Relaxed structures from a DFT study of interstitial O at the threading edge (a-type) dislocation in AlN (P63mc)

They can include metastable forms and reference structures, such as a clean host or a free molecule. Learned potentials proposed many of the starting structures, and made any amorphous part.

The defect in the perfect supercell (Al336N336O), relaxed in r2SCAN:
673
Lattice="17.088 -18.8346 0 20.1949 18.8346 0 0 0 9.9566" pbc="T T T"
Al 15.528 -14.309 0.019
Al 17.069 -17.395 0.085
N 16.943 -15.687 0.35
N 18.701 -14.26 1.886
N 21.752 -14.346 1.872
N 15.449 -14.235 1.94
N 10.869 -11.653 1.883
N 23.306 -11.651 1.879
N 13.954 -11.609 1.882
N 17.087 -11.622 1.867
N 20.217 -11.615 1.877
N 9.316 -8.965 1.884
N 24.859 -8.963 1.881
N 12.414 -8.945 1.882
N 15.529 -8.945 1.88
N 18.647 -8.944 1.878
N 21.761 -8.945 1.88
N 7.763 -6.278 1.885
N 10.866 -6.266 1.883
N 13.975 -6.263 1.882
N 17.087 -6.262 1.881
N 20.199 -6.263 1.881
N 23.309 -6.266 1.882
N 26.412 -6.275 1.883
N 29.516 -6.283 1.885
N 6.209 -3.59 1.887
N 9.313 -3.582 1.885
N 12.421 -3.579 1.883
N 15.531 -3.578 1.882
N 18.642 -3.578 1.882
N 21.752 -3.579 1.882
N 24.86 -3.582 1.883
N 27.966 -3.587 1.885
N 31.07 -3.595 1.887
N 1.562 -0.955 1.892
N 35.715 -0.961 1.893
N 4.65 -0.902 1.89
N 7.758 -0.894 1.885
N 10.866 -0.893 1.884
N 13.976 -0.892 1.883
N 17.086 -0.892 1.883
N 20.196 -0.893 1.883
N 23.306 -0.894 1.883
N 26.414 -0.896 1.884
N 29.521 -0.899 1.886
N 32.629 -0.906 1.89
N 3.06 1.789 1.889
N 6.197 1.796 1.883
N 9.31 1.795 1.883
N 12.42 1.794 1.883
N 15.531 1.794 1.883
N 18.641 1.793 1.884
N 21.751 1.793 1.884
N 24.861 1.792 1.884
N 27.971 1.792 1.884
N 31.082 1.792 1.885
N 34.218 1.788 1.891
N 7.763 4.486 1.881
N 10.869 4.483 1.883
N 13.977 4.481 1.884
N 17.086 4.479 1.884
N 20.196 4.479 1.884
N 23.305 4.479 1.884
N 26.412 4.48 1.884
N 29.517 4.483 1.883
N 32.613 4.487 1.874
N 9.32 7.176 1.882
N 12.425 7.17 1.883
N 15.532 7.166 1.884
N 18.641 7.164 1.885
N 21.749 7.165 1.885
N 24.857 7.167 1.885
N 27.963 7.172 1.884
N 20.195 9.849 1.886
N 10.874 9.864 1.883
N 13.978 9.856 1.885
N 17.086 9.851 1.886
N 23.303 9.852 1.886
N 26.409 9.859 1.885
N 15.53 12.537 1.887
N 18.639 12.532 1.888
N 21.749 12.533 1.888
N 24.857 12.541 1.887
N 17.081 15.212 1.889
N 20.194 15.209 1.892
N 23.305 15.217 1.889
O 17.08 -17.383 2.018
Al 17.072 -15.176 2.217
Al 13.972 -15.226 2.477
Al 20.193 -15.227 2.465
Al 12.429 -12.547 2.466
Al 15.515 -12.477 2.481
Al 18.651 -12.49 2.466
Al 21.747 -12.544 2.463
Al 10.873 -9.859 2.472
Al 23.303 -9.857 2.469
Al 26.407 -9.865 2.472
Al 13.969 -9.832 2.473
Al 17.088 -9.836 2.463
Al 20.204 -9.833 2.47
Al 9.319 -7.173 2.473
Al 12.421 -7.158 2.473
Al 15.532 -7.156 2.47
Al 18.642 -7.156 2.469
Al 21.753 -7.157 2.471
Al 24.857 -7.17 2.471
Al 27.96 -7.177 2.473
Al 4.667 -4.504 2.478
Al 7.766 -4.485 2.475
Al 10.869 -4.476 2.474
Al 13.977 -4.473 2.472
Al 17.087 -4.472 2.471
Al 20.196 -4.473 2.471
Al 23.305 -4.475 2.472
Al 26.41 -4.482 2.473
Al 29.514 -4.489 2.475
Al 3.122 -1.835 2.486
Al 6.211 -1.796 2.476
Al 9.314 -1.79 2.474
Al 12.422 -1.788 2.473
Al 15.531 -1.787 2.472
Al 18.641 -1.787 2.472
Al 21.751 -1.788 2.473
Al 24.859 -1.79 2.473
Al 27.965 -1.794 2.474
Al 31.069 -1.8 2.477
Al 34.155 -1.84 2.486
Al 1.614 0.795 2.543
Al 35.657 0.789 2.546
Al 4.649 0.898 2.472
Al 7.756 0.9 2.473
Al 10.866 0.9 2.473
Al 13.976 0.9 2.473
Al 17.086 0.899 2.473
Al 20.196 0.899 2.473
Al 23.306 0.898 2.473
Al 26.415 0.897 2.474
Al 29.524 0.896 2.474
Al 32.63 0.896 2.471
Al 6.209 3.593 2.471
Al 9.314 3.589 2.472
Al 12.422 3.587 2.473
Al 15.531 3.585 2.473
Al 18.641 3.585 2.474
Al 21.75 3.584 2.474
Al 24.86 3.585 2.474
Al 27.967 3.586 2.473
Al 31.071 3.591 2.472
Al 7.765 6.282 2.47
Al 10.87 6.276 2.472
Al 13.977 6.273 2.473
Al 17.086 6.271 2.474
Al 20.195 6.27 2.474
Al 23.305 6.271 2.474
Al 26.413 6.273 2.474
Al 29.518 6.278 2.472
Al 12.423 8.963 2.474
Al 15.53 8.958 2.475
Al 18.64 8.956 2.475
Al 21.75 8.956 2.475
Al 24.859 8.959 2.475
Al 27.965 8.965 2.474
Al 13.975 11.647 2.475
Al 17.083 11.641 2.477
Al 20.195 11.639 2.478
Al 23.305 11.642 2.477
Al 26.412 11.65 2.475
Al 15.524 14.327 2.479
Al 18.636 14.32 2.481
Al 21.752 14.321 2.481
Al 20.193 16.993 2.486
N 17.088 -15.279 4.233
N 13.967 -15.26 4.367
N 20.201 -15.255 4.356
N 12.43 -12.553 4.368
N 21.747 -12.551 4.363
N 15.536 -12.514 4.37
N 18.639 -12.522 4.356
N 10.874 -9.861 4.372
N 23.302 -9.859 4.369
N 26.407 -9.865 4.371
N 13.976 -9.844 4.372
N 17.088 -9.841 4.366
N 20.198 -9.844 4.368
N 9.319 -7.173 4.373
N 12.423 -7.162 4.372
N 15.532 -7.157 4.37
N 18.642 -7.157 4.369
N 21.752 -7.16 4.37
N 24.857 -7.17 4.371
N 27.961 -7.177 4.373
N 4.662 -4.496 4.377
N 7.764 -4.485 4.375
N 10.869 -4.477 4.373
N 13.977 -4.473 4.372
N 17.087 -4.471 4.371
N 20.196 -4.472 4.371
N 23.305 -4.476 4.372
N 26.411 -4.483 4.373
N 29.515 -4.489 4.375
N 3.106 -1.811 4.383
N 6.208 -1.796 4.376
N 9.313 -1.79 4.374
N 12.422 -1.787 4.373
N 15.531 -1.786 4.372
N 18.641 -1.786 4.372
N 21.751 -1.787 4.372
N 24.859 -1.79 4.373
N 27.966 -1.794 4.374
N 31.071 -1.801 4.376
N 34.172 -1.816 4.383
N 1.556 0.87 4.404
N 4.649 0.893 4.373
N 7.757 0.898 4.373
N 10.866 0.9 4.373
N 13.975 0.901 4.373
N 17.086 0.901 4.373
N 20.196 0.9 4.373
N 23.306 0.899 4.373
N 26.415 0.897 4.373
N 29.523 0.895 4.374
N 32.629 0.889 4.373
N 35.721 0.867 4.406
N 6.208 3.589 4.371
N 9.314 3.588 4.372
N 12.422 3.588 4.372
N 15.531 3.587 4.373
N 18.641 3.586 4.373
N 21.75 3.586 4.373
N 24.859 3.586 4.373
N 27.967 3.586 4.373
N 31.072 3.586 4.373
N 7.764 6.28 4.37
N 10.87 6.277 4.372
N 13.977 6.274 4.373
N 17.086 6.273 4.374
N 20.195 6.272 4.374
N 23.304 6.273 4.374
N 26.412 6.274 4.373
N 29.519 6.277 4.372
N 12.424 8.964 4.373
N 15.531 8.96 4.374
N 18.64 8.959 4.375
N 21.749 8.959 4.375
N 24.858 8.961 4.374
N 27.964 8.966 4.373
N 13.977 11.65 4.375
N 17.085 11.646 4.376
N 20.194 11.645 4.377
N 23.304 11.647 4.376
N 26.41 11.653 4.375
N 15.529 14.335 4.377
N 18.639 14.331 4.379
N 21.749 14.332 4.379
N 20.194 17.017 4.383
Al 17.084 -17.031 4.944
Al 15.539 -14.338 4.868
Al 18.631 -14.339 4.873
Al 21.742 -14.342 4.957
Al 10.877 -11.656 4.96
Al 23.299 -11.653 4.957
Al 13.979 -11.642 4.963
Al 17.087 -11.634 4.963
Al 20.196 -11.641 4.952
Al 9.321 -8.968 4.962
Al 12.424 -8.956 4.962
Al 15.533 -8.952 4.959
Al 18.642 -8.951 4.957
Al 21.752 -8.954 4.958
Al 24.855 -8.964 4.96
Al 7.767 -6.28 4.964
Al 10.87 -6.271 4.963
Al 13.978 -6.267 4.961
Al 17.087 -6.265 4.96
Al 20.196 -6.266 4.96
Al 23.305 -6.269 4.96
Al 26.409 -6.276 4.962
Al 29.514 -6.283 4.964
Al 6.212 -3.591 4.966
Al 9.316 -3.584 4.963
Al 12.423 -3.581 4.962
Al 15.532 -3.579 4.961
Al 18.641 -3.579 4.961
Al 21.75 -3.58 4.961
Al 24.858 -3.583 4.962
Al 27.964 -3.588 4.963
Al 31.067 -3.595 4.966
Al 1.551 -0.928 4.987
Al 4.657 -0.9 4.968
Al 7.761 -0.895 4.964
Al 10.868 -0.893 4.962
Al 13.977 -0.893 4.962
Al 17.086 -0.893 4.962
Al 20.196 -0.893 4.962
Al 23.305 -0.894 4.962
Al 26.413 -0.896 4.963
Al 29.519 -0.899 4.964
Al 32.622 -0.903 4.969
Al 35.727 -0.932 4.986
Al 3.106 1.8 4.974
Al 6.205 1.797 4.962
Al 9.312 1.796 4.962
Al 12.421 1.795 4.962
Al 15.531 1.794 4.962
Al 18.641 1.793 4.962
Al 21.751 1.793 4.962
Al 24.86 1.793 4.963
Al 27.969 1.793 4.963
Al 31.075 1.793 4.963
Al 34.17 1.796 4.978
Al 7.761 4.487 4.96
Al 10.868 4.484 4.961
Al 13.976 4.481 4.962
Al 17.086 4.48 4.963
Al 20.196 4.479 4.963
Al 23.305 4.479 4.963
Al 26.414 4.481 4.963
Al 29.52 4.484 4.962
Al 32.625 4.49 4.963
Al 9.317 7.176 4.96
Al 12.423 7.171 4.962
Al 15.531 7.167 4.963
Al 18.64 7.165 4.964
Al 21.75 7.165 4.964
Al 24.859 7.168 4.963
Al 27.966 7.172 4.962
Al 10.872 9.864 4.962
Al 13.977 9.856 4.963
Al 17.085 9.852 4.965
Al 20.195 9.851 4.965
Al 23.304 9.853 4.965
Al 26.411 9.859 4.964
Al 15.53 12.541 4.966
Al 18.639 12.536 4.967
Al 21.749 12.537 4.967
Al 24.858 12.544 4.966
Al 17.083 15.223 4.969
Al 20.194 15.22 4.971
Al 23.304 15.227 4.97
N 15.523 -14.328 6.768
N 18.655 -14.318 6.77
N 20.207 -11.635 6.846
N 17.083 -17.028 6.869
N 21.742 -14.344 6.857
N 10.873 -11.655 6.86
N 23.304 -11.652 6.856
N 13.973 -11.642 6.858
N 17.087 -11.641 6.86
N 9.318 -8.966 6.862
N 12.421 -8.956 6.86
N 15.532 -8.953 6.858
N 18.643 -8.952 6.857
N 21.756 -8.952 6.856
N 24.858 -8.963 6.859
N 7.764 -6.278 6.863
N 10.868 -6.27 6.861
N 13.977 -6.267 6.86
N 17.087 -6.265 6.859
N 20.197 -6.266 6.859
N 23.307 -6.268 6.859
N 26.412 -6.275 6.861
N 29.516 -6.282 6.863
N 6.209 -3.59 6.865
N 9.314 -3.583 6.863
N 12.422 -3.58 6.862
N 15.531 -3.579 6.861
N 18.642 -3.579 6.86
N 21.751 -3.58 6.861
N 24.86 -3.582 6.861
N 27.965 -3.588 6.863
N 31.07 -3.593 6.865
N 1.547 -0.918 6.878
N 4.653 -0.898 6.868
N 7.759 -0.895 6.863
N 10.867 -0.893 6.862
N 13.976 -0.893 6.861
N 17.086 -0.893 6.861
N 20.196 -0.893 6.861
N 23.306 -0.894 6.862
N 26.414 -0.896 6.863
N 29.521 -0.899 6.864
N 32.626 -0.902 6.869
N 35.731 -0.927 6.873
N 3.092 1.794 6.873
N 6.2 1.794 6.863
N 9.311 1.795 6.862
N 12.421 1.794 6.862
N 15.531 1.794 6.862
N 18.641 1.793 6.862
N 21.751 1.793 6.862
N 24.861 1.792 6.862
N 27.97 1.792 6.863
N 31.08 1.79 6.864
N 34.185 1.788 6.874
N 7.761 4.486 6.86
N 10.868 4.483 6.861
N 13.977 4.481 6.862
N 17.086 4.479 6.862
N 20.196 4.479 6.863
N 23.305 4.479 6.863
N 26.414 4.48 6.863
N 29.522 4.483 6.862
N 32.627 4.488 6.861
N 9.319 7.176 6.86
N 12.424 7.171 6.862
N 15.532 7.167 6.863
N 18.641 7.165 6.863
N 21.75 7.165 6.863
N 24.858 7.168 6.863
N 27.964 7.172 6.862
N 10.874 9.864 6.861
N 13.979 9.857 6.863
N 17.086 9.852 6.864
N 20.195 9.851 6.864
N 23.303 9.854 6.864
N 26.409 9.859 6.863
N 15.532 12.541 6.864
N 18.64 12.537 6.866
N 21.749 12.538 6.866
N 24.855 12.545 6.864
N 17.086 15.225 6.866
N 20.194 15.222 6.87
N 23.301 15.23 6.867
Al 17.09 -15.188 7.341
Al 14.004 -15.232 7.431
Al 20.172 -15.229 7.429
Al 15.529 -12.548 7.446
Al 18.65 -12.531 7.431
Al 21.746 -12.544 7.444
Al 13.978 -9.851 7.449
Al 23.302 -9.857 7.447
Al 26.407 -9.865 7.449
Al 17.087 -9.848 7.449
Al 20.199 -9.845 7.444
Al 15.532 -7.162 7.449
Al 18.642 -7.161 7.448
Al 21.752 -7.161 7.448
Al 24.856 -7.17 7.449
Al 17.087 -4.474 7.45
Al 20.196 -4.474 7.45
Al 23.305 -4.476 7.45
Al 35.73 0.875 7.448
Al 6.204 3.592 7.447
Al 9.313 3.589 7.45
Al 7.764 6.282 7.448
Al 12.431 -12.548 7.45
Al 10.875 -9.861 7.45
Al 9.32 -7.174 7.452
Al 12.424 -7.165 7.45
Al 27.961 -7.177 7.451
Al 4.664 -4.498 7.454
Al 7.766 -4.485 7.453
Al 10.87 -4.478 7.451
Al 13.978 -4.475 7.45
Al 26.41 -4.482 7.451
Al 29.514 -4.489 7.453
Al 3.111 -1.813 7.455
Al 6.21 -1.795 7.455
Al 9.315 -1.79 7.452
Al 12.422 -1.788 7.451
Al 15.531 -1.788 7.451
Al 18.641 -1.788 7.45
Al 21.75 -1.788 7.451
Al 24.859 -1.79 7.451
Al 27.966 -1.794 7.453
Al 31.07 -1.799 7.455
Al 34.167 -1.818 7.455
Al 1.544 0.886 7.451
Al 4.649 0.899 7.46
Al 7.757 0.899 7.452
Al 10.866 0.9 7.451
Al 13.976 0.899 7.451
Al 17.086 0.899 7.451
Al 20.196 0.898 7.451
Al 23.306 0.898 7.452
Al 26.415 0.897 7.452
Al 29.524 0.896 7.453
Al 32.631 0.895 7.464
Al 12.422 3.587 7.451
Al 15.531 3.585 7.452
Al 18.641 3.585 7.452
Al 21.751 3.585 7.452
Al 24.86 3.585 7.452
Al 27.97 3.586 7.452
Al 31.079 3.589 7.451
Al 10.87 6.277 7.45
Al 13.977 6.273 7.452
Al 17.086 6.271 7.452
Al 20.195 6.271 7.453
Al 23.305 6.271 7.452
Al 26.413 6.274 7.452
Al 29.521 6.278 7.45
Al 12.423 8.963 7.451
Al 15.531 8.959 7.453
Al 18.64 8.956 7.454
Al 21.75 8.957 7.454
Al 24.859 8.96 7.453
Al 27.965 8.965 7.452
Al 13.976 11.649 7.453
Al 17.084 11.643 7.454
Al 20.195 11.642 7.455
Al 23.305 11.645 7.455
Al 26.412 11.652 7.453
Al 15.528 14.333 7.454
Al 18.637 14.327 7.457
Al 21.75 14.328 7.457
Al 20.193 17.011 7.464
N 17.144 -14.766 9.132
N 14.006 -15.246 9.335
N 20.184 -15.243 9.338
N 12.423 -12.549 9.35
N 15.496 -12.493 9.348
N 18.694 -12.454 9.33
N 21.756 -12.544 9.345
N 23.306 -9.856 9.347
N 26.408 -9.865 9.349
N 13.968 -9.829 9.346
N 17.087 -9.831 9.345
N 20.213 -9.817 9.341
N 12.42 -7.157 9.349
N 15.531 -7.154 9.348
N 18.643 -7.152 9.347
N 21.756 -7.152 9.347
N 24.858 -7.169 9.349
N 13.977 -4.471 9.35
N 17.086 -4.47 9.349
N 20.197 -4.47 9.349
N 23.306 -4.473 9.349
N 35.699 0.767 9.347
N 6.208 3.588 9.346
N 9.314 3.588 9.35
N 31.079 3.586 9.349
N 7.768 6.28 9.348
N 10.871 6.276 9.35
N 29.517 6.277 9.35
N 10.871 -9.86 9.35
N 9.319 -7.172 9.351
N 27.961 -7.177 9.351
N 4.668 -4.505 9.353
N 7.765 -4.485 9.353
N 10.868 -4.475 9.351
N 26.411 -4.482 9.351
N 29.514 -4.489 9.353
N 34.147 -1.85 9.352
N 3.127 -1.837 9.353
N 6.21 -1.796 9.355
N 9.314 -1.789 9.352
N 12.422 -1.786 9.351
N 15.531 -1.785 9.35
N 18.641 -1.785 9.35
N 21.751 -1.786 9.35
N 24.86 -1.789 9.351
N 27.966 -1.794 9.352
N 31.069 -1.801 9.355
N 1.566 0.803 9.359
N 4.639 0.897 9.362
N 7.754 0.899 9.352
N 10.865 0.9 9.351
N 13.975 0.901 9.351
N 17.086 0.901 9.351
N 20.196 0.9 9.351
N 23.306 0.899 9.351
N 26.416 0.898 9.352
N 29.527 0.896 9.354
N 32.643 0.894 9.365
N 12.422 3.587 9.351
N 15.531 3.587 9.351
N 18.641 3.586 9.351
N 21.751 3.586 9.351
N 24.86 3.586 9.351
N 27.969 3.585 9.351
N 13.977 6.274 9.351
N 17.086 6.272 9.352
N 20.195 6.272 9.352
N 23.304 6.272 9.352
N 26.412 6.274 9.351
N 12.424 8.963 9.351
N 15.53 8.959 9.352
N 18.64 8.957 9.353
N 21.75 8.958 9.353
N 24.858 8.96 9.352
N 27.964 8.965 9.351
N 13.974 11.646 9.352
N 17.083 11.642 9.354
N 20.195 11.642 9.355
N 23.305 11.644 9.354
N 26.412 11.65 9.352
N 15.522 14.324 9.353
N 18.636 14.322 9.357
N 21.753 14.323 9.357
N 20.195 16.992 9.367
Al 21.747 -14.341 9.929
Al 18.702 -14.24 9.936
Al 10.873 -11.656 9.94
Al 23.307 -11.65 9.936
Al 13.965 -11.621 9.939
Al 17.085 -11.636 9.916
Al 20.223 -11.601 9.934
Al 9.32 -8.967 9.94
Al 24.858 -8.963 9.938
Al 12.419 -8.949 9.939
Al 15.53 -8.949 9.936
Al 18.644 -8.947 9.933
Al 21.761 -8.941 9.937
Al 7.767 -6.28 9.942
Al 10.869 -6.268 9.94
Al 13.977 -6.265 9.938
Al 17.087 -6.264 9.937
Al 20.197 -6.263 9.937
Al 23.308 -6.265 9.939
Al 26.41 -6.276 9.94
Al 29.513 -6.284 9.942
Al 6.213 -3.593 9.943
Al 9.316 -3.583 9.941
Al 12.423 -3.58 9.94
Al 15.532 -3.579 9.939
Al 18.641 -3.578 9.939
Al 21.751 -3.579 9.939
Al 24.859 -3.582 9.94
Al 27.963 -3.588 9.941
Al 31.066 -3.596 9.943
Al 1.58 -0.984 9.944
Al 35.694 -1 9.944
Al 4.658 -0.902 9.944
Al 7.762 -0.895 9.942
Al 10.868 -0.893 9.941
Al 13.977 -0.893 9.94
Al 17.086 -0.892 9.94
Al 20.196 -0.893 9.94
Al 23.305 -0.894 9.94
Al 26.413 -0.895 9.941
Al 29.519 -0.898 9.942
Al 32.622 -0.905 9.944
Al 3.073 1.799 9.939
Al 6.2 1.797 9.939
Al 9.311 1.796 9.94
Al 12.421 1.795 9.94
Al 15.531 1.794 9.94
Al 18.641 1.793 9.94
Al 21.751 1.793 9.941
Al 24.861 1.793 9.941
Al 27.971 1.793 9.941
Al 31.084 1.794 9.94
Al 34.219 1.797 9.939
Al 7.762 4.487 9.937
Al 10.868 4.483 9.939
Al 13.976 4.481 9.94
Al 17.086 4.479 9.941
Al 20.196 4.479 9.941
Al 23.306 4.479 9.941
Al 26.415 4.481 9.941
Al 29.525 4.484 9.939
Al 32.637 4.488 9.929
Al 9.319 7.176 9.939
Al 12.424 7.17 9.94
Al 15.531 7.166 9.941
Al 18.64 7.164 9.942
Al 21.75 7.165 9.942
Al 24.859 7.167 9.942
Al 27.965 7.171 9.94
Al 17.085 9.849 9.943
Al 20.195 9.848 9.943
Al 10.873 9.864 9.94
Al 13.976 9.854 9.942
Al 23.305 9.851 9.943
Al 26.412 9.857 9.942
Al 15.527 12.534 9.944
Al 18.638 12.529 9.945
Al 21.751 12.53 9.945
Al 24.86 12.539 9.943
Al 17.072 15.202 9.946
Al 20.195 15.2 9.95
Al 23.312 15.21 9.946
